r²SCAN shifted to the HSE06 gap gives orthorhombic Sr$_2$Ta$_2$O$_7$ [No. 63] a direct-transition absorption onset at α = 1 × 10⁴ cm⁻¹ of 5.15 eV, a calculated absorption onset energy minus bandgap of 0.68 eV, a direct-transition absorption onset at α = 10 × 10⁴ cm⁻¹ of 5.50 eV, a direct optical absorption coefficient α at λ = 589 nm of 0.00 per μm and a theoretical maximum power conversion efficiency of a 0.5 μm thick solar cell from direct absorption of 0.0 %.
r²SCAN+rVV10 shifted to the HSE06 gap predicts that monoclinic KAgPuCl$_5$ [No. 15] has a direct-transition absorption onset at α = 1 × 10⁴ cm⁻¹ of 3.52 eV, a calculated absorption onset energy minus bandgap of 0.03 eV, a direct-transition absorption onset at α = 10 × 10⁴ cm⁻¹ of 5.98 eV, a direct optical absorption coefficient α at λ = 589 nm of 0.00 per μm and a theoretical maximum power conversion efficiency of a 0.5 μm thick solar cell from direct absorption of 0.9 %.
r²SCAN+rVV10 shifted to the HSE06 gap predicts that triclinic C$_{15}$H$_{10}$BrFO$_3$S [No. 2] has a direct-transition absorption onset at α = 1 × 10⁴ cm⁻¹ of 4.29 eV, a calculated absorption onset energy minus bandgap of 0.15 eV, a direct-transition absorption onset at α = 10 × 10⁴ cm⁻¹ of 4.43 eV, a direct optical absorption coefficient α at λ = 589 nm of 0.00 per μm and a theoretical maximum power conversion efficiency of a 0.5 μm thick solar cell from direct absorption of 0.0 %.
r²SCAN+U shifted to the HSE06 gap predicts that monoclinic Be$_2$MnCl$_6$ [No. 15] has a direct-transition absorption onset at α = 1 × 10⁴ cm⁻¹ of 6.10 eV, a calculated absorption onset energy minus bandgap of 0.13 eV, a direct-transition absorption onset at α = 10 × 10⁴ cm⁻¹ of 6.71 eV, a direct optical absorption coefficient α at λ = 589 nm of 0.00 per μm and a theoretical maximum power conversion efficiency of a 0.5 μm thick solar cell from direct absorption of 0.0 %.
r²SCAN shifted to the HSE06 gap predicts that Rb2TiCl2F4 [C2/m] has a direct-transition absorption onset at α = 1 × 10⁴ cm⁻¹ of 4.95 eV, a calculated absorption onset energy minus bandgap of 0.04 eV, a direct-transition absorption onset at α = 10 × 10⁴ cm⁻¹ of 4.99 eV, a direct optical absorption coefficient α at λ = 589 nm of 0.00 per μm and a theoretical maximum power conversion efficiency of a 0.5 μm thick solar cell from direct absorption of 0.0 %.
r²SCAN+rVV10 shifted to the HSE06 gap gives triclinic C$_{13}$H$_{18}$N$_4$O$_3$S [No. 2] a direct-transition absorption onset at α = 1 × 10⁴ cm⁻¹ of 3.36 eV, a calculated absorption onset energy minus bandgap of 0.01 eV, a direct-transition absorption onset at α = 10 × 10⁴ cm⁻¹ of 3.40 eV, a direct optical absorption coefficient α at λ = 589 nm of 0.00 per μm and a theoretical maximum power conversion efficiency of a 0.5 μm thick solar cell from direct absorption of 1.8 %.
r²SCAN+rVV10 shifted to the HSE06 gap gives monoclinic Ba$_2$PdCl$_6$ [No. 14] a direct-transition absorption onset at α = 1 × 10⁴ cm⁻¹ of 3.36 eV, a calculated absorption onset energy minus bandgap of 0.07 eV, a direct-transition absorption onset at α = 10 × 10⁴ cm⁻¹ of 3.40 eV, a direct optical absorption coefficient α at λ = 589 nm of 0.00 per μm and a theoretical maximum power conversion efficiency of a 0.5 μm thick solar cell from direct absorption of 1.9 %.
r²SCAN shifted to the HSE06 gap gives monoclinic NaGaH$_3$ [No. 14] a direct-transition absorption onset at α = 1 × 10⁴ cm⁻¹ of 4.63 eV, a calculated absorption onset energy minus bandgap of 0.29 eV, a direct-transition absorption onset at α = 10 × 10⁴ cm⁻¹ of 4.87 eV, a direct optical absorption coefficient α at λ = 589 nm of 0.00 per μm and a theoretical maximum power conversion efficiency of a 0.5 μm thick solar cell from direct absorption of 0.0 %.
r²SCAN shifted to the HSE06 gap gives orthorhombic Sc$_2$(TeO$_3$)$_3$ [No. 62] a direct-transition absorption onset at α = 1 × 10⁴ cm⁻¹ of 4.60 eV, a calculated absorption onset energy minus bandgap of 0.03 eV, a direct-transition absorption onset at α = 10 × 10⁴ cm⁻¹ of 4.96 eV, a direct optical absorption coefficient α at λ = 589 nm of 0.00 per μm and a theoretical maximum power conversion efficiency of a 0.5 μm thick solar cell from direct absorption of 0.0 %.
r²SCAN+U shifted to the HSE06 gap gives triclinic ordered Ba$_{0.5}$Ca$_{0.5}$CoF$_4$ [No. 2] a direct-transition absorption onset at α = 1 × 10⁴ cm⁻¹ of 5.47 eV, a calculated absorption onset energy minus bandgap of 0.04 eV, a direct-transition absorption onset at α = 10 × 10⁴ cm⁻¹ of 7.67 eV, a direct optical absorption coefficient α at λ = 589 nm of 0.00 per μm and a theoretical maximum power conversion efficiency of a 0.5 μm thick solar cell from direct absorption of 0.0 %.
r²SCAN shifted to the HSE06 gap gives Nb2Te3O11 [P21212] a direct-transition absorption onset at α = 1 × 10⁴ cm⁻¹ of 4.44 eV, a calculated absorption onset energy minus bandgap of 0.57 eV, a direct-transition absorption onset at α = 10 × 10⁴ cm⁻¹ of 4.85 eV, a direct optical absorption coefficient α at λ = 589 nm of 0.00 per μm and a theoretical maximum power conversion efficiency of a 0.5 μm thick solar cell from direct absorption of 0.1 %.
r²SCAN+rVV10 shifted to the HSE06 gap predicts that triclinic C$_7$H$_{12}$INO [No. 2] has a direct-transition absorption onset at α = 1 × 10⁴ cm⁻¹ of 4.62 eV, a calculated absorption onset energy minus bandgap of 0.05 eV, a direct-transition absorption onset at α = 10 × 10⁴ cm⁻¹ of 6.25 eV, a direct optical absorption coefficient α at λ = 589 nm of 0.00 per μm and a theoretical maximum power conversion efficiency of a 0.5 μm thick solar cell from direct absorption of 0.0 %.
r²SCAN shifted to the HSE06 gap predicts that trigonal CsAgPtF$_6$ [No. 149] has a direct-transition absorption onset at α = 1 × 10⁴ cm⁻¹ of 4.38 eV, a calculated absorption onset energy minus bandgap of 0.01 eV, a direct-transition absorption onset at α = 10 × 10⁴ cm⁻¹ of 4.44 eV, a direct optical absorption coefficient α at λ = 589 nm of 0.00 per μm and a theoretical maximum power conversion efficiency of a 0.5 μm thick solar cell from direct absorption of 0.0 %.
r²SCAN shifted to the HSE06 gap gives rhombohedral TlPF$_6$ [No. 166] a direct-transition absorption onset at α = 1 × 10⁴ cm⁻¹ of 7.52 eV, a calculated absorption onset energy minus bandgap of 0.36 eV, a direct-transition absorption onset at α = 10 × 10⁴ cm⁻¹ of 7.67 eV, a direct optical absorption coefficient α at λ = 589 nm of 0.00 per μm and a theoretical maximum power conversion efficiency of a 0.5 μm thick solar cell from direct absorption of 0.0 %.
r²SCAN+rVV10 shifted to the HSE06 gap gives triclinic C$_{12}$H$_{15}$N$_3$O$_4$ [No. 1] a direct-transition absorption onset at α = 1 × 10⁴ cm⁻¹ of 3.87 eV, a calculated absorption onset energy minus bandgap of 0.05 eV, a direct-transition absorption onset at α = 10 × 10⁴ cm⁻¹ of 4.09 eV, a direct optical absorption coefficient α at λ = 589 nm of 0.00 per μm and a theoretical maximum power conversion efficiency of a 0.5 μm thick solar cell from direct absorption of 0.1 %.
r²SCAN+U shifted to the HSE06 gap gives tetragonal K$_2$MnCl$_2$F$_4$ [No. 139] a direct-transition absorption onset at α = 1 × 10⁴ cm⁻¹ of 3.52 eV, a calculated absorption onset energy minus bandgap of 0.35 eV, a direct-transition absorption onset at α = 10 × 10⁴ cm⁻¹ of 3.55 eV, a direct optical absorption coefficient α at λ = 589 nm of 0.00 per μm and a theoretical maximum power conversion efficiency of a 0.5 μm thick solar cell from direct absorption of 1.3 %.
r²SCAN+rVV10 shifted to the HSE06 gap predicts that monoclinic C$_3$H$_{11}$AlOSi [No. 15] has a direct-transition absorption onset at α = 1 × 10⁴ cm⁻¹ of 6.90 eV, a calculated absorption onset energy minus bandgap of 0.29 eV, a direct-transition absorption onset at α = 10 × 10⁴ cm⁻¹ of 7.30 eV, a direct optical absorption coefficient α at λ = 589 nm of 0.00 per μm and a theoretical maximum power conversion efficiency of a 0.5 μm thick solar cell from direct absorption of 0.0 %.
r²SCAN shifted to the HSE06 gap predicts that trigonal CsNaThF$_6$ [No. 147] has a direct-transition absorption onset at α = 1 × 10⁴ cm⁻¹ of 9.17 eV, a calculated absorption onset energy minus bandgap of 0.21 eV, a direct-transition absorption onset at α = 10 × 10⁴ cm⁻¹ of 9.36 eV, a direct optical absorption coefficient α at λ = 589 nm of 0.00 per μm and a theoretical maximum power conversion efficiency of a 0.5 μm thick solar cell from direct absorption of 0.0 %.
r²SCAN shifted to the HSE06 gap gives Ba2CuO2F2 [I4/mmm] a direct-transition absorption onset at α = 1 × 10⁴ cm⁻¹ of 3.53 eV, a calculated absorption onset energy minus bandgap of 0.89 eV, a direct-transition absorption onset at α = 10 × 10⁴ cm⁻¹ of 3.53 eV, a direct optical absorption coefficient α at λ = 589 nm of 0.00 per μm and a theoretical maximum power conversion efficiency of a 0.5 μm thick solar cell from direct absorption of 0.8 %.
r²SCAN+rVV10 shifted to the HSE06 gap predicts that monoclinic KPb$_2$LaBr$_8$ [No. 10] has a direct-transition absorption onset at α = 1 × 10⁴ cm⁻¹ of 4.23 eV, a calculated absorption onset energy minus bandgap of 0.34 eV, a direct-transition absorption onset at α = 10 × 10⁴ cm⁻¹ of 4.41 eV, a direct optical absorption coefficient α at λ = 589 nm of 0.00 per μm and a theoretical maximum power conversion efficiency of a 0.5 μm thick solar cell from direct absorption of 0.0 %.
r²SCAN+rVV10 shifted to the HSE06 gap predicts that triclinic Sn(SCN)$_2$ [No. 2] has a direct-transition absorption onset at α = 1 × 10⁴ cm⁻¹ of 3.27 eV, a calculated absorption onset energy minus bandgap of 0.11 eV, a direct-transition absorption onset at α = 10 × 10⁴ cm⁻¹ of 3.33 eV, a direct optical absorption coefficient α at λ = 589 nm of 0.00 per μm and a theoretical maximum power conversion efficiency of a 0.5 μm thick solar cell from direct absorption of 2.4 %.
r²SCAN shifted to the HSE06 gap predicts that tetragonal Cs$_2$LiAgF$_4$ [No. 82] has a direct-transition absorption onset at α = 1 × 10⁴ cm⁻¹ of 5.56 eV, a calculated absorption onset energy minus bandgap of 0.88 eV, a direct-transition absorption onset at α = 10 × 10⁴ cm⁻¹ of 7.46 eV, a direct optical absorption coefficient α at λ = 589 nm of 0.00 per μm and a theoretical maximum power conversion efficiency of a 0.5 μm thick solar cell from direct absorption of 0.0 %.
r²SCAN+U shifted to the HSE06 gap predicts that monoclinic Na$_2$FeH$_2$F$_8$ [No. 12] has a direct-transition absorption onset at α = 1 × 10⁴ cm⁻¹ of 2.79 eV, a calculated absorption onset energy minus bandgap of 0.13 eV, a direct-transition absorption onset at α = 10 × 10⁴ cm⁻¹ of 4.14 eV, a direct optical absorption coefficient α at λ = 589 nm of 0.00 per μm and a theoretical maximum power conversion efficiency of a 0.5 μm thick solar cell from direct absorption of 2.8 %.
r²SCAN+rVV10 shifted to the HSE06 gap predicts that C18H20O2 [P-1] has a direct-transition absorption onset at α = 1 × 10⁴ cm⁻¹ of 4.64 eV, a calculated absorption onset energy minus bandgap of 0.06 eV, a direct-transition absorption onset at α = 10 × 10⁴ cm⁻¹ of 4.73 eV, a direct optical absorption coefficient α at λ = 589 nm of 0.00 per μm and a theoretical maximum power conversion efficiency of a 0.5 μm thick solar cell from direct absorption of 0.0 %.